First-principles data

Task: estimate the r²SCAN+U result for MgFe$_3$O$_5$ (space group Cmcm, No. 63).
Answer: mean atomic volume 10.0 Å³/atom

Task: estimate the r²SCAN result for CoHf$_2$N$_2$ (space group I4/mmm, No. 139).
Answer: formation energy from the elements -1.59 eV atom⁻¹

Task: estimate the GW (G0W0@HSE06) result for GaAlSb$_2$ (space group P$\bar{4}$m2, No. 115).
Answer: calculated bandgap energy 1.37 eV

When NaF (Fm-3m) is measured, the band gap is 11.5 eV (approximate).
Q: What does HSE give for rock-salt sodium fluoride?
A: The calculated bandgap energy is 8.73 eV.

Q: What does r²SCAN+U+rVV10 give for Ba$_2$CuF$_6$ (space group Cmce, No. 64) (remark: the magnetic order is undecided)?
A: The maximum local magnetic moment is 0.79 μ_B, the saturation magnetic polarisation J$_s$ is 0.09 T and the lowest energy among non-FM spin configurations, referenced to FM is 0.0 meV per magnetic atom.

Q: What does r²SCAN give for In$_2$AsP(111) (space group P$\bar{4}$m2, No. 115)?
A: The specific surface energy is 0.83 J m⁻².

Q: What does r²SCAN give for SiPN$_3$(10$\bar{1}$) (space group P2$_1$, No. 4)?
A: The valence band maximum below the vacuum level is 7.04 eV.

Task: estimate the r²SCAN+rVV10 result for rhombohedral Sb2Se3 (space group R-3m).
Answer: shear modulus of elasticity 22 GPa and modulus of elasticity 55 GPa

Task: estimate the r²SCAN result for gallium vanadate (space group P$\bar{1}$, No. 2).
Answer: formation energy from the elements -2.29 eV atom⁻¹

Task: estimate the HSE result for monoclinic Cu2MgSiTe3S (space group #8).
Answer: calculated direct band gap 1.78 eV, density ρ 4.85 g/cm^3 and decomposition energy ΔE$_d$ (compound minus competing phases) 51 meV per atom

Q: What does r²SCAN+U give for CaLaCrTiO$_6$ (space group Pc, No. 7)?
A: The shear modulus of elasticity is 103 GPa and the modulus of elasticity is 262 GPa.

Task: estimate the r²SCAN result for CdGaAlTe$_4$(110) (space group I$\bar{4}$, No. 82) (remark: may be polar).
Answer: specific surface energy 0.45 J m⁻²